We ran r2SCAN+rVV10 on a 5-layer stack of BN in Ab Ca Ab Ba Ac stacking (sites lettered from the bottom, anions in capitals) (remark: not checked against measurements) and found that its electrostatic potential offset of layer 5 relative to layer 4 (averaged over each layer's atoms, layers labelled from the bottom) is 91.1 mV and its sheet density of electrons donated by layer 4 to layer 5 above is -2.97 ×10¹² cm⁻².
We ran r2SCAN+rVV10 on WS₂ (5 ML, layer sequence AbA BaB AbA BaB AbA) (site order: bottom to top, uppercase = anion) (remark: not checked against measurements) and found that its electrostatic potential offset of layer 5 relative to layer 4 (averaged over each layer's atoms, layers labelled from the bottom) is -6.9 mV and its sheet density of electrons donated by layer 4 to layer 5 above is 0.07 ×10¹² cm⁻².